Calculated properties

crystal; space group; case; method; result
elemental ruthenium; P63/mmc, no. 194; substitutional-interstitial Mn-O pair (Mn on the Ru site), 96-site cell, d_pair = 2.81 Å, 3 host neighbors in common, CN(O–Ru) = 4; r²SCAN; "excess relaxation volume of the pair over the two separated defects combined 0.2 Å3; largest displacement among the host lattice atoms 0.37 Å; net Bader charge of manganese 0.69 e; minimum Mn-Ru distance 2.62 Å; Mn off-site displacement 0.05 Å; net Bader charge of oxygen -0.96 e"
molybdenum; Im-3m, no. 229; Ti_Mo–S_Mo defect pair, 108-site cell, d = 2.47 Å (sites 2.73 Å apart), no host neighbours in common; r²SCAN; "excess relaxation volume of the pair over the two separated defects combined 0.6 Å3; largest displacement among the host lattice atoms 0.04 Å; net Bader charge of titanium 1.20 e; minimum Ti-Mo distance 2.72 Å; Ti off-site displacement 0.04 Å; net Bader charge of sulfur -1.10 e"
nickel monosilicide; Pnma, no. 62; pair of substitutional As on the Si site and off-centre substitutional N on the Ni site, structure type: MnP, supercell: 96 sites, pair distance: 2.82 Å, site-to-site distance: 2.36 Å, shared host neighbors: none, N coordination: 3 Si + 1 Ni; r²SCAN; "excess relaxation volume of the pair over the two separated defects combined 0.2 Å3; largest displacement among the host lattice atoms 0.47 Å; net Bader charge of arsenic -0.10 e; minimum As-Ni distance 2.25 Å; As off-site displacement 0.20 Å; net Bader charge of nitrogen -2.18 e"
copper; Fm-3m, no. 225; Co_Cu–P_Cu defect pair, separated by 4.38 Å, their lattice sites by 4.37 Å, 2 host atoms adjacent to both, 108-site supercell; r²SCAN; "excess relaxation volume of the pair over the two separated defects combined -0.1 Å3; largest displacement among the host lattice atoms 0.03 Å; net Bader charge of cobalt 0.20 e; minimum Co-Cu distance 2.53 Å; Co off-site displacement 0.00 Å; net Bader charge of phosphorus -0.57 e"
copper dialuminide; I4/mcm, no. 140; interstitial-interstitial C–F complex, θ-phase structure, supercell of 96 sites, pair separation 3.10 Å, no shared host neighbors, C with 4 Al neighbors, F with 2 Al neighbors; r²SCAN; "excess relaxation volume of the pair over the two separated defects combined -1.2 Å3; largest displacement among the host lattice atoms 0.40 Å; minimum C-Al distance 1.97 Å; minimum F-Al distance 1.81 Å"